First-principles data

## Cs2IrOCl5 (Cmcm), gap: HSE06, wavelength: 589, thickness: 500
r²SCAN with independent particles and HSE06's gap results
α(589 nm): 0.00 per μm
theoretical maximum solar cell efficiency for a film 500 nm thick: 3.7 %
ε∞ (IPA): 3.43
Abbe number: 16.0

## 3R-copper(I) ferrite, gap: HSE06, wavelength: 589, thickness: 50
r²SCAN+U with independent particles and HSE06's gap results
α(589 nm): 9.75 per μm
theoretical maximum solar cell efficiency for a film 50 nm thick: 13.3 %
ε∞ (IPA): 6.25

## GaCrTeO6 (P42nm), gap: HSE06, wavelength: 589, thickness: 500
r²SCAN+U with independent particles and HSE06's gap results
α(589 nm): 0.00 per μm
theoretical maximum solar cell efficiency for a film 500 nm thick: 0.0 %
ε∞ (IPA): 4.09
Abbe number: 34.3